DFT results

- Co adatom (single) on Co(0001), top layer Co_3Zn in composition: RPBE (remark: the added element's arrangement is assumed) nearest-neighbor Co distance at the saddle point of the minimum-barrier hop 2.16 Å, adatom z coordinate at the saddle point of the easiest hop, with the clean surface's topmost atom at z = 0 1.48 Å, Bader charge in the transition state (TS) of the easiest hop 0.09 e, absolute Hirshfeld spin moment of the adatom at the saddle point of the easiest hop 2.12 Bohr magnetons